We ran r2SCAN on Y₃HfNi₈ in R3m and found that its interband ε2 (3 eV) is 13 and its interband ε2 (5 eV) is 7.4. When Ir₂PdSn₄ in R3̄m is calculated with r2SCAN, the interband ε2 (0.5 eV) is 53, the interband ε2 (0.75 eV) is 41, the interband ε2 (1 eV) is 24, the interband ε2 (1.25 eV) is 18, the interband ε2 (1.5 eV) is 14 and the interband ε2 (2 eV) is 14. We ran r2SCAN on Sr₂RhO₄ in I4/mmm and found that its interband ε2 (0.5 eV) is 0.59, its interband ε2 (0.75 eV) is 0.18, its interband ε2 (1 eV) is 0.03, its interband ε2 (1.25 eV) is 0.18, its interband ε2 (1.5 eV) is 1.0 and its interband ε2 (2 eV) is 2.4. When Mg₃Rh₄Al in P4/mmm is calculated with r2SCAN, the interband ε2 (0.5 eV) is 34, the interband ε2 (0.75 eV) is 28, the interband ε2 (1 eV) is 15, the interband ε2 (1.25 eV) is 12, the interband ε2 (1.5 eV) is 13 and the interband ε2 (2 eV) is 12. When La₂Cu₁₅Al₂ in R3̄m is calculated with r2SCAN, the interband ε2 (0.5 eV) is 139, the interband ε2 (0.75 eV) is 85, the interband ε2 (1 eV) is 50, the interband ε2 (1.25 eV) is 30, the interband ε2 (1.5 eV) is 21 and the interband ε2 (2 eV) is 12. When La₄CuIn₁₂ in Im3̄m is calculated with r2SCAN, the interband ε2 (3 eV) is 8.6 and the interband ε2 (5 eV) is 8.0. When TiPtCu₂ in P2₁/m is calculated with r2SCAN, the interband ε2 (0.5 eV) is 40, the interband ε2 (0.75 eV) is 37, the interband ε2 (1 eV) is 30, the interband ε2 (1.25 eV) is 25, the interband ε2 (1.5 eV) is 23 and the interband ε2 (2 eV) is 26. When La4AgSiN in Cmcm is calculated with r2SCAN, the interband ε2 (0.5 eV) is 49, the interband ε2 (0.75 eV) is 33, the interband ε2 (1 eV) is 26, the interband ε2 (1.25 eV) is 24, the interband ε2 (1.5 eV) is 22 and the interband ε2 (2 eV) is 14. We ran r2SCAN on Y3Ir2Zn9 in Immm and found that its interband ε2 (3 eV) is 10 and its interband ε2 (5 eV) is 6.7. When SrLaPt in P4/mmm is calculated with r2SCAN, the interband ε2 (3 eV) is 6.3 and the interband ε2 (5 eV) is 5.1. When rock salt HfC in Fm3̄m is calculated with r2SCAN, the interband ε2 (0.5 eV) is 24, the interband ε2 (0.75 eV) is 30, the interband ε2 (1 eV) is 25, the interband ε2 (1.25 eV) is 20, the interband ε2 (1.5 eV) is 17 and the interband ε2 (2 eV) is 14. We ran r2SCAN+rVV10 on Y₅AgTe₄ in I4/m and found that its interband ε2 (0.5 eV) is 41, its interband ε2 (0.75 eV) is 31, its interband ε2 (1 eV) is 32, its interband ε2 (1.25 eV) is 21, its interband ε2 (1.5 eV) is 11 and its interband ε2 (2 eV) is 8.1.